compound & space group & system & method & remark & energy gain relative to interstitial chlorine, with any replaced host atom returned to the bulk [eV] \\
\hline
Ru & P63/mmc & Cl off-centre on a vacant Ru site, periodic simulation cell of 96 sites & r²SCAN & not checked against measurements & 3.17 \\